When Zr5ZnSn3 in P63/mcm (r2SCAN structure) is calculated with r2SCAN, the mean Fermi velocity is 3.36 ×10⁵ m/s. We ran one-shot HSE06 on r²SCAN+rVV10 orbitals and geometries on a t-Hf0.5Zr0.5O2 (112) slab in vacuum (P42/nmc, 8 cation layers) ((hkl) in the 3.6 × 3.6 × 5.2 Å cell setting, Hf/Zr ordered in alternate planes, in-plane εxx = εyy = +1.5%, no adsorbates) (remark: not checked against measurements; it may have no barrier to the lower form; only metastable; the k-mesh can miss a band edge) and found that its electron affinity (from the bulk band edge, mean of both faces) is 1.90 eV. When the titanium–bismuth neutral-atom pair in isolation (lowest-lying state found, classical elastic scattering, repulsive part of the interaction, vs. relative kinetic energy) is calculated with scalar-relativistic ωB97M-V (remark: not checked against measurements), the momentum-transfer cross section (at 100 eV) is 5.08 Å², the momentum-transfer cross section (at 300 eV) is 3.10 Å², the momentum-transfer cross section (at 1000 eV) is 1.66 Å² and the momentum-transfer cross section (at 3000 eV) is 0.877 Å². When SiI2CH3 adsorbed on Si-terminated TiSi(210) (axes b < c < a) is calculated with RPBE//rev-vdW-DF2 (remark: the same calculation in rev-vdW-DF2 missed its lab check; some starts fell apart, so it may be short-lived), the formation energy (against CH4(g), SiH4(g), HI(g) and H2(g)) is -1.67 eV. When a C atom (in CH; bonded to H, and to 3 Rh of the surface) of reacted CH2 (split into CH (on Rh) and H (on Rh)) on clean Rh(111) (1.01 nm⁻² coverage) is calculated with PBEsol ΔSCF on r²SCAN+rVV10 geometries (remark: other products may be lower), the core-level C 1s binding energy (from the Fermi level, calibrated to one measured line) is 283.61 eV. When oxygen at the carbon position (O_C) in 4H-carborundum (4H polytype, charge +1, spin 1/2, on the hexagonal site of C, about Cs symmetry, nucleus: Si with 3 C at 1.85 Å, with the most spin) is calculated with HSE06 (remark: the isotropic part lacks core polarization), the isotropic ²⁹Si hyperfine coupling a is -329 MHz and the axial ²⁹Si hyperfine coupling b (A∥ = a + 2b) is -62.1 MHz. When a free-standing (010) slab of polar orthorhombic (Pca21) ZrO2 with 6 cation layers (c as the polar axis, biaxial strain of +1.5%, no adsorbates) is calculated with one-shot HSE06 on r²SCAN+rVV10 orbitals and geometries (remark: this method missed its lab check; it may have no barrier to the lower form; only metastable; the k-mesh can miss a band edge), the ionisation energy (from the bulk band edge, mean of both faces) is 8.52 eV. We ran LDA on the rutile polymorph of TiO2 ((101) film strained 25% of the way to the lattice of RhO2, space group P21/c, the ideal rutile cell's axes) (remark: not checked against measurements) and found that its lattice constant a is 4.556 Å, its lattice constant b is 4.521 Å, its lattice constant c is 2.922 Å, its volume per formula unit is 30.10 Å³ and its largest deviation of a cell angle from 90° is 0.3 degrees.